According to MS-B86bl, TaRh2 (Cmcm) has a density of electronic states g(E) within roughly 0.2 eV on either side of the Fermi level of 0.626 states/eV per atom. According to OFR2, AlCNb2 (R3m, #160) has a density of electronic states g(E) within roughly 0.2 eV on either side of the Fermi level of 0.380 states/eV per atom and an average electron speed at the Fermi level of 4.990 10⁵ m/s. According to HSE06, Ag2CuMg4 (R-3m, #166) has a density of electronic states g(E) within roughly 0.2 eV on either side of the Fermi level of 0.281 states/eV per atom. At the HSE06 level, Au3BaGa2 (P6/mmm, #191) shows a density of electronic states g(E) within roughly 0.2 eV on either side of the Fermi level of 0.371 states/eV per atom, a Voigt–Reuss–Hill shear modulus of 11.69 GPa, a Young's modulus (Voigt–Reuss–Hill average) of 33.12 GPa, an elastic constant C11 of 82.69 GPa, an elastic constant C12 of 52.92 GPa and an elastic constant C13 of 76.23 GPa. According to HSEsol+SOC, RuTa3 (Immm, #71) has a density of electronic states g(E) within roughly 0.2 eV on either side of the Fermi level of 0.363 states/eV per atom and an average electron speed at the Fermi level of 6.164 10⁵ m/s. At the HSE06 level, Mo6NbV (Amm2, #38) shows a density of electronic states g(E) within roughly 0.2 eV on either side of the Fermi level of 0.362 states/eV per atom. At the r2SCAN+SOC level, HfN2W (P-6m2, #187) shows a density of electronic states g(E) within roughly 0.2 eV on either side of the Fermi level of 0.389 states/eV per atom and an average electron speed at the Fermi level of 5.922 10⁵ m/s. According to PBEsol, Zr2Nb2CN (P2/m) has a density of electronic states g(E) within roughly 0.2 eV on either side of the Fermi level of 0.429 states/eV per atom, a Voigt–Reuss–Hill shear modulus of 93.77 GPa, a Young's modulus (Voigt–Reuss–Hill average) of 242.1 GPa, a direction-averaged Drude plasma frequency of 3.341 eV, a direction-averaged ρλ of 19.24 10⁻¹⁶ Ω m² and a ν (Hill average) of 0.291. According to LDA (VWN), PtNiS4 (P2/m) has a density of electronic states g(E) within roughly 0.2 eV on either side of the Fermi level of 0.336 states/eV per atom. At the AM05 level, Ag2CoNi3 (P2/m, #10) shows a density of electronic states g(E) within roughly 0.2 eV on either side of the Fermi level of 1.274 states/eV per atom, a spin polarization near the Fermi level of -73.03 % and a largest local spin magnetic moment μ_spin of 1.823 Bohr magnetons. At the OFR2 level, AuBaGe (P-6m2, #187) shows a density of electronic states g(E) within roughly 0.2 eV on either side of the Fermi level of 0.851 states/eV per atom and an average electron speed at the Fermi level of 3.363 10⁵ m/s. At the rSCAN level, rock-salt boron phosphide shows a density of electronic states g(E) within roughly 0.2 eV on either side of the Fermi level of 0.348 states/eV per atom and an average electron speed at the Fermi level of 11.96 10⁵ m/s.